DFT results

Calculations on a Zn substitutional on Si in 4H-SiC (space group P63mc, no. 186) (4H, Si(h) site, neutral charge state, 2 unpaired electrons, defect concentration 1×10²⁰ cm⁻³) with PBEsol (partly with r2SCAN force constants) + T-matrix and Boltzmann transport (remark: the same calculation in r2SCAN missed its lab check; leaves out scattering by the defect's spin or reorientation; rough, as its electronic state depends on the k-points; sensitive to a small gap between the defect's levels) yield a mean phonon-defect scattering rate from the mass change alone (2 THz) of 0.16 ns⁻¹, a mean phonon-defect scattering rate from the mass change alone (3 THz) of 1.0 ns⁻¹, a mean phonon-defect scattering rate from the mass change alone (4 THz) of 4.5 ns⁻¹, a mean phonon-defect scattering rate from the mass change alone (6 THz) of 78 ns⁻¹, a mean phonon-defect scattering rate from the mass change alone (8 THz) of 94 ns⁻¹ and a mean phonon-defect scattering rate from the mass change alone (12 THz) of 48 ns⁻¹. Calculations on the reaction O-H* + SiH2Cl2 → O-SiH2Cl* + HCl (first ligand exchange) on wurtzite ZnO(0001) with a bridging hydroxyl coverage of 5.6 OH/nm² (1.08 nm² surface cell) with HSE06-D3(BJ)//r2SCAN+rVV10 (remark: not checked against measurements; a more strongly bound state lies off this path; the polar slab has an unscreened field) yield an adsorption energy before reaction (negative if bound) of -1.74 eV. Calculations on the aqueous cleavage of the Si-Si bond of SiH3-SiH3 (a cluster model of silicon) by HF2⁻ (3 further explicit waters, etchant at 1 mol/L, associative path) with DLPNO-CCSD(T)/CBS//B3LYP-D4 plus ωB97M-V/SMD solvation (remark: this method missed its lab check; in ωB97M-V/SMD it lies below a neighboring minimum, so is no barrier from that side) yield a Gibbs energy of the third transition state relative to the separated reactants (Si-F forms and H transfer, 25 °C) of 101.3 kJ/mol and a Gibbs energy of the fourth transition state relative to the separated reactants (2 H transfers, 25 °C) of 99.0 kJ/mol. With PBE0-D3(BJ), we obtain for the gas-phase reaction PH2(OH) → PH + H2O (remark: not checked against measurements) a reaction enthalpy at 298 K of 196.3 kJ/mol and a reaction entropy at 298 K and 1 bar of 134 J/(mol K). With PBEsol, we obtain for the band of the bend of CH bonded to two C (mixed with the bend of CH bonded to two C and Cu; the 7th highest in wavenumber of 8 such; one mode per cell) at the reacting site after the step aniline → NHPh* + H* (aniline dissociates at a bond to H) on bare (111)-oriented Cu (cell area 0.9 nm²) (remark: not checked against measurements; the product may have lower forms) an infrared intensity (per cell, field normal to the surface) of 0.2 km/mol. With rev-vdW-DF2, we obtain for Ru(Me-amd)(CO) adsorbed on Ru(10-15) (Me-amd: N,N'-dimethylacetamidinate) (remark: this method missed its lab check) a formation energy (against Ru(s), CH4(g), NH3(g), H2O(g) and H2(g)) of 3.26 eV. With scalar-relativistic r2SCAN, we obtain for a pair of neutral Ca and Mo atoms in vacuum (lowest state identified, negative values mean the molybdenum end is negative) a dipole moment (0.25 Å apart) of 2.04 D, a dipole moment (0.3 Å apart) of 0.96 D, a dipole moment (0.35 Å apart) of -1.67 D, a dipole moment (0.4 Å apart) of -1.43 D, a dipole moment (0.45 Å apart) of 1.08 D and a dipole moment (0.5 Å apart) of 1.45 D. With rev-vdW-DF2//r2SCAN+rVV10, we obtain for the reaction La* + 3 Hhfac(g) → La vacancy holding 3 H + La(hfac)3(g) at a top La atom (originally bonded to 6 O) on clean (0001) face of hexagonal-phase La2O3 (1.20 nm² surface cell) (remark: r2SCAN+rVV10 missed its lab check on which materials etch) an overall reaction energy per atom removed of -2.16 eV. With r2SCAN-D4//ωB97X-D3(BJ), we obtain for the electron-impact fragmentation of MoClI gas into the cation MoCl⁺ and the atomic anion I⁻ (remark: not checked against measurements) a thermochemical threshold energy at 0 K of 7.98 eV. Calculations on Al (space group Fm-3m, no. 225) (relaxed [111] tensile loading at a fixed hydrostatic pressure of −2 GPa, stress and strain measured from equilibrium at that pressure) with r2SCAN (remark: past the first instability in r2SCAN) yield a transverse strain (perpendicular to the load and to [1-10], at 17.5% tensile strain) of -2.7 %, a transverse strain (perpendicular to the load and to [1-10], at 20% tensile strain) of -2.9 %, a transverse strain (perpendicular to the load and to [1-10], at 22.5% tensile strain) of -3.1 %, a transverse strain (perpendicular to the load and to [1-10], at 25% tensile strain) of -3.2 % and a transverse strain (perpendicular to the load and to [1-10], at 27.5% tensile strain) of -3.3 %. Calculations on the homogeneous gas-phase silylation step WF6 + SiH2Cl2 → W(SiHCl2)F5 + HF with ωB97M-V//ωB97X-D3(BJ) (remark: not checked against measurements) yield an activation enthalpy at 298 K (from separated reactants, singlet path) of 214.2 kJ/mol. With r2SCAN, we obtain for Mo at the coincidence interface of Ru(0001) with Ti(0001) (one solute atom per 1.01 nm², matched at 16:13 surface cells, rotated by 13.9°, Ti strained by 2.2% and 2.2%) (remark: not checked against measurements; an idealized interface, with no sites tried inside the Ti; the conductor would break within itself first) a free-surface segregation energy from a substitutional site in bulk Ru (negative if bound) (solute on the Ru fracture surface) of -0.44 eV. With PBEsol + transition-state theory with r2SCAN vibrations, we obtain for interstitial Si in IrSi (space group Pnma, no. 62) (remark: the same calculation in r2SCAN missed its lab check on diffusion in compounds; the perfect crystal would probably distort at 0 K; the crystal distorts easily, so it may depend on the cell) a log10 of the defect's own diffusion coefficient in cm²/s at 300 °C (along b) of -7.2. Calculations on an In atom (bonded to 6 O at 2.13 to 2.24 Å) in amorphous indium-zinc oxide (5:1 In:Zn) (sample 1, generated by quenching, no defect introduced) with r2SCAN (remark: such values missed their lab check, which had only other elements; a learned potential made the glass) yield a quadrupole coupling C_Q of ¹¹⁵In of -163 MHz and a field-gradient asymmetry η of 0.42. With transition-state theory on optB88-vdW//r2SCAN+rVV10, we obtain for the reaction C6H6N* + H2 → aniline + H* at a full inhibitor layer of aniline (bound by aniline + OH* → C6H6N* + H2O; 4.2 per nm²) on Cu2O(100) with 5.6 bridging OH per nm² (a model of copper's native oxide) (1.43 nm² cell, gas at 10 Pa) (remark: r2SCAN+rVV10 missed its lab check on layers' densities and losses; a higher saddle may lie on the way; a lower path may exist) a log10 of the reverse rate constant in s⁻¹ (250 °C) of 3.9 and a log10 of the reaction probability per collision (250 °C) of -17.1. With harmonic transition-state theory on RPBE//rev-vdW-DF2, we obtain for the reaction Mo(CH2CHCH2)Cp(CO)2* + O* → Mo(CH2CHCH2)Cp(CO)* + CO2* on Mo(321) (remark: the barrier may be far too high, as the path may not begin at the reactant's lowest pose; only an estimate, as no saddle converged) a log10 of the forward rate constant in s⁻¹ (200 °C, per site at unit coverages) of -19.8, a log10 of the forward rate constant in s⁻¹ (300 °C, per site at unit coverages) of -13.8, a log10 of the forward rate constant in s⁻¹ (400 °C, per site at unit coverages) of -9.7 and a log10 of the backward rate constant in s⁻¹ (300 °C, per site at unit coverages) of -12.7. With r2SCAN-D4//ωB97X-D3(BJ), we obtain for the gas-phase dissociative ionization e⁻ + PhEt → CH2Ph + CH3⁺ + 2 e⁻ (parent molecule: ethylbenzene) a thermochemical threshold energy at 0 K of 13.04 eV. Calculations on one Cl2 molecule on free-standing graphene with a six-atom hole (one ring) whose 6 rim atoms are replaced by O with r2SCAN+rVV10 (remark: r2SCAN+rVV10 missed its lab check on the few such cases measured) yield an energy relative to the free gas (at the transition state for passing through) of 0.41 eV, an adsorption energy (in its physisorption well, negative if bound) of -0.273 eV, an energy relative to the free gas (in its well within the opening) of 0.141 eV, a barrier to pass through the sheet from its physisorption well of 0.68 eV and a barrier from its well within the opening to the highest point of its way through of 0.269 eV. With optB88-vdW//r2SCAN+rVV10, we obtain for the reaction HfCp(NMe2)3 → Hf(C5H5)(NMe2)2* + NMe2* (HfCp(NMe2)3 = (cyclopentadienyl)tris(dimethylamido)hafnium) at a full inhibitor layer of butylamine (bound by BuNH2 → C4H10N* + ½ H2; 6.1 per nm²) on bare W(110) (1.48 nm² cell) (remark: not checked against measurements; a surface atom is drawn up, over an unknown barrier; from a constrained structure, not a true saddle) a transition-state energy (relative to the separated reactants) of 9.94 eV, an activation barrier (from the adsorbed state) of 10.75 eV and a shift of the transition-state energy by the inhibitor (inhibited less uninhibited surface, each at its best site) of 12.18 eV. Calculations on the complexation equilibrium [AlF4(H2O)2]⁻(aq) + F⁻(aq) ⇌ [AlF5(H2O)]²⁻(aq) + H2O with ωB97M-V/SMD//B3LYP-D4 with no outer waters (remark: this method missed its lab check; the method's mean absolute error on like measurements is 8.1 log units) yield a log10 of the binding constant at 25 °C of 10.4 and a standard Gibbs energy of reaction at 25 °C of -59.5 kJ/mol. Calculations on SiBr3* → SiBr2* + Br* on the Si-terminated tetragonal WSi2(112) surface with r2SCAN+rVV10//rev-vdW-DF2 (remark: the same calculation in rev-vdW-DF2 missed its lab check; the saddle has no imaginary mode on a rigid slab; the saddle is mainly another motion than the bond's breaking) yield an activation barrier from the adsorbed reactant of 0.13 eV. Calculations on an O atom (bonded to 4 In; 2.70 Å from the defect) at interstitial H (charge -1; as H on metal; nearest metals In at 1.8 Å, In at 1.9 Å, Zn at 2.9 Å, In at 3.0 Å and Zn at 3.4 Å) in amorphous indium-zinc oxide (2:1 In:Zn) with HSE06 on r2SCAN geometries (remark: such values missed their lab check; a learned potential made the glass; usually not the lowest form at this charge) yield a quadrupole coupling C_Q of ¹⁷O of 0.37 MHz. With ωB97M-V//ωB97X-D3(BJ), we obtain for the dissociation of CoH⁻ into Co⁻ and H in the gas phase (remark: not checked against measurements; the double hybrid and the other functionals disagree; a ground state's spin is unsure) a dissociation energy at 0 K of 2.33 eV. Calculations on the gas-phase DEA reaction SiCl2(OH)2 + e⁻ → SiCl(OH)2 + Cl⁻ with PBE0-D3(BJ)//ωB97X-D3(BJ) (remark: not checked against measurements) yield a thermochemical threshold energy at 0 K of 1.29 eV. With r2SCAN, we obtain for an O atom (bonded to 2 In and 2 Zn; 2.57 Å from the defect) at an O vacancy holding one H (charge -1; as H on metal; the missing O was bonded to 1 In and 3 Zn; nearest metals Zn at 1.8 Å, Zn at 2.1 Å, In at 2.2 Å, Zn at 2.4 Å and Zn at 3.3 Å) in amorphous indium-zinc oxide (1:1 In:Zn) (remark: not checked against measurements; a learned potential made the glass; it may ionize in a larger cell; metals trap two of the electrons, and in HSE06 such forms are almost never as stable as charge +1; without the cell's charged background, about 0.2 eV higher per unit of positive charge; with the core hole its sign may differ) an initial-state O 1s binding-energy shift (relative to its element's mean in the defect-free film) of 0.01 eV and an initial-state O 1s binding-energy shift (relative to the same atom without the defect) of 0.01 eV. With RPBE//rev-vdW-DF2, we obtain for CoCl on the Al/Co-terminated (110) surface of CoAl (remark: the same calculation in rev-vdW-DF2 missed its lab check; the program warned about an electronic state) a formation energy (against Co(s), HCl(g) and H2(g)) of -0.61 eV. With r2SCAN, we obtain for the H interstitial in m-HfO2 (charge +1, C1 symmetry, local vibrational mode: the highest of 2, mainly a stretch of O-H) an isotope shift of the harmonic wavenumber (D in place of the defect's H) of -951.1 cm-1, a harmonic H/D wavenumber ratio (D in place of the defect's H) of 1.375 and an isotope shift of the harmonic wavenumber (¹⁸O in place of ¹⁶O at an O 0.98 Å from the defect's H) of -10.9 cm-1. Calculations on Ir solute atom at an Os lattice site near the I2 SF on (0001) of Os (space group P63/mmc, no. 194) with r2SCAN yield a Bader charge of Ir (on the site nearest the fault plane) of -0.33 e, a distance from Ir to its nearest atom (on the site nearest the fault plane) of 2.688 Å, a Bader charge of Ir (far from the fault) of -0.33 e, a distance from Ir to its nearest atom (far from the fault) of 2.684 Å and a relaxation volume (far from the fault) of 0.2 Å³. With r2SCAN+rVV10, we obtain for Ca/Si co-doped zinc-blende AlN (16.7% Ca and 16.7% Si, as fractions of cation sites) (zero external stress, random alloy modelled by one Al32Ca8Si8N48 SQS) a volume per cation site of 22.28 Å³. Calculations on a pair of neutral Al and Ag atoms in vacuum (lowest state found, E(AB) − E(A) − E(B)) with scalar-relativistic Hartree-Fock (remark: not checked against measurements) yield an interaction energy (1.1 Å apart) of 64.74 eV, an interaction energy (1.2 Å apart) of 41.07 eV, an interaction energy (1.3 Å apart) of 26.48 eV, an interaction energy (1.4 Å apart) of 17.33 eV, an interaction energy (1.5 Å apart) of 11.46 eV and an interaction energy (1.6 Å apart) of 7.603 eV. With transition-state theory on r2SCAN+rVV10 (no better than guessing on published processes), we obtain for the initial uptake of bis(ethylcyclopentadienyl)ruthenium after the inhibitor butanoic acid (100 Pa; a full layer wherever it stays) on bare Ru(0001) versus methylated amorphous SiO2 (a model of SiOCH), with 2.8 Si-CH3 and 1.4 OH per nm² (precursor at 10 Pa) (remark: this method missed its lab check on sticking probabilities; first steps on ideal surfaces, not a film's selectivity; one patch of a glass that a learned potential made; the slab may have a lower form; this approach missed its lab check on selectivity; uptake on Ru(0001) is rough) a log10 of the uptake rate on Ru(0001) over that on SiOCH (150 °C) of -17.9 and a log10 of the uptake rate on Ru(0001) over that on SiOCH (250 °C) of -15.6. Calculations on the gas-phase dissociation In(OAc)2 → In(OAc) + OAc with B2GP-PLYP-D3(BJ)//ωB97X-D3(BJ) (remark: not checked against measurements) yield a bond dissociation energy at 0 K of 2.03 eV.